First-principles data

anatase (TiO₂), Ni(Ti), charge -1, spin 1/2, about D2d symmetry, nucleus: O with 2 Ti at 1.86 to 1.93 Å and 1 Ni at 1.98 Å, 1.98 Å from the atom with the most spin, mean of 4 alike | r2SCAN on HSE06 geometries | ¹⁷O nuclear quadrupole coupling e²Qq/h: -2.74 MHz | N↑ − N↓ in the atom's Voronoi cell: 0.033 electrons
the reaction CH3CH(CH3)OH* → CH3C(CH3)OH* + H* on Ru(0001) precovered with 1.3 dmbd per nm², 1.59 nm² cell, dmbd: 2,3-dimethylbutadiene | harmonic transition-state theory on RPBE//rev-vdW-DF2 (remark: may be too fast, as any rise to the separated fragments isn't counted; the reactant is unbound in this method, so this means little) | base-10 logarithm of the forward reaction rate constant in s⁻¹ at 200 °C: 1.4 | base-10 logarithm of the forward reaction rate constant in s⁻¹ at 300 °C: 3.3 | base-10 logarithm of the forward reaction rate constant in s⁻¹ at 400 °C: 4.7
Al4Sb3As [P-43m], Mg on Al's site, an ordered alloy | hybrid DFT (HSE06) | closest magnesium–arsenic distance, charge state 0: 2.56 angstrom | off-center distance of the Mg dopant, charge state 0: 0.14 angstrom
amorphous InGaZnO_x (In/Ga/Zn molar ratio 4/1/1), In atom (with a share of the trapped electrons; neighbours O at 2.15, 2.20, 2.26, 2.37 and 2.51 Å; nearest metal Ga at 2.81 Å; 1.71 Å from the defect) at an O vacancy with one H 2.6 Å away (charge -1; as H on metal; the missing O was bonded to 3 In and 1 Zn; the metals nearest to the vacant site are Ga at 1.7 Å, In at 1.7 Å, In at 2.5 Å, In at 2.9 Å and Zn at 3.2 Å) | LAK ΔSCF on r2SCAN geometries (remark: not checked against measurements; a learned potential made the glass; metals trap two of the electrons, and in HSE06 such forms are almost never as stable as charge +1; without the cell's charged background, about 0.2 eV higher per unit of positive charge) | XPS chemical shift ΔE_b of the In 3d level relative to its mean in the defect-free film: -0.31 eV